* clean NiSi(010) surface (indexed in Pnma with b as the shortest axis), surface Ni atom (bonded to 4 Si, and to Cl of the adsorbate; 0.1 Å above the adsorbate-free surface's top heavy atom) beside reacted AlMeCl2 (split into AlCl2 (on Ni and Si) and CH3 (on Si)), coverage = 0.89/nm2: PBEsol ΔSCF on r²SCAN+rVV10 geometries (remark: its lab check passed, but had no case like this; the thin slab distorts; the surface is metastable, as it has a lower form; other products may be lower) binding energy offset of the nickel 2p3/2 photoemission peak from the substrate's own peak -0.93 eV